Calculated properties

Q: What does RPBE give for a single Ru adatom at a square-microfacet (A-type) step on Ru(0001) with Cu occupying every third site along its edge (remark: the same calculation in r2SCAN+rVV10 missed its lab check on barriers; the added element's arrangement is assumed)?
A: The migration barrier on the upper terrace, by hopping is 0.822 eV, the diffusion barrier for hopping along the lower step edge is 1.447 eV, the downhill hopping barrier across the step, from the upper edge is 0.888 eV, the Ehrlich–Schwöbel barrier via hopping (saddle-point energy at the step minus that on the terrace) is 0.418 eV, the step-down diffusion barrier via atomic exchange, relative to the upper-edge site is 0.477 eV and the ES barrier for descent by exchange, E_saddle(step) − E_saddle(terrace) is 0.007 eV.

Task: estimate the PBEsol result for a single Cu adatom at an A-type step on Cu(111) with 50% Sb in the edge row, at every other site (remark: the same calculation in r2SCAN+rVV10 missed its lab check on barriers; the adatom is metastable, as it's lower once it enters or rearranges the surface; the added element's arrangement is assumed).
Answer: migration barrier on the upper terrace, by hopping 0.089 eV, diffusion barrier for hopping along the lower step edge 0.250 eV, downhill hopping barrier across the step, from the upper edge 0.889 eV, Ehrlich–Schwöbel barrier via hopping (saddle-point energy at the step minus that on the terrace) 0.800 eV, step-down diffusion barrier via atomic exchange, relative to the upper-edge site 0.398 eV and ES barrier for descent by exchange, E_saddle(step) − E_saddle(terrace) 0.308 eV

Q: What does r2SCAN+rVV10 give for a single Rh adatom at a B step (with a triangular microfacet), with Ni in every second site of its edge, of Rh(111) (remark: this method missed its lab check on barriers; functionals disagree on its spin; the slab's magnetism may be an artefact; the added element's arrangement is assumed)?
A: The migration barrier on the upper terrace, by hopping is 0.205 eV, the diffusion barrier for hopping along the lower step edge is 0.562 eV, the downhill hopping barrier across the step, from the upper edge is 0.708 eV, the Ehrlich–Schwöbel barrier via hopping (saddle-point energy at the step minus that on the terrace) is 0.475 eV, the step-down diffusion barrier via atomic exchange, relative to the upper-edge site is 0.097 eV and the ES barrier for descent by exchange, E_saddle(step) − E_saddle(terrace) is -0.136 eV.

Q: What does RPBE give for an isolated Cu adatom at the A-type step (square microfacet) of Ir(111) (remark: the same calculation in r2SCAN+rVV10 missed its lab check on barriers)?
A: The migration barrier on the upper terrace, by hopping is 0.140 eV, the diffusion barrier for hopping along the lower step edge is 0.559 eV, the downhill hopping barrier across the step, from the upper edge is 0.131 eV and the Ehrlich–Schwöbel barrier via hopping (saddle-point energy at the step minus that on the terrace) is -0.018 eV.